Simulation summary

compound; symmetry; method; formation enthalpy [eV atom⁻¹]
ZrV2Al4; I4/mmm; r²SCAN; -0.47
ZnRu2O6; P42/mnm; r²SCAN; -1.19
GaHf₄Ge; I422; r²SCAN; -0.61
K3Tl5Br8; R-3m; r2SCAN+rVV10; -1.32
ULaO₂Cl₂; P4mm; r2SCAN+U; -3.26
ZrY₃Rb₃Te₈; R3̄m; r2SCAN+rVV10; -1.51
Ti₂CuNa₃S₆; C2/m; r²SCAN; -1.32
MgHfCo2; P4/mmm; r²SCAN; -0.11